First-principles data

[r²SCAN] Zr2VSi2 [P4/mbm]: a-axis lattice constant = 6.671 angstrom, unit cell dimension c = 3.807 angstrom, ρ = 5.675 g/cm3, average nearest-neighbor distance = 2.553 angstrom, minimum interatomic distance = 2.411 angstrom